DFT results

Q: What does DFT-PBE give for tetragonal La2ScTiO6 (P4/mmm) (at 4.5 GPa)?
A: The V/N is 12.6 Å3/atom.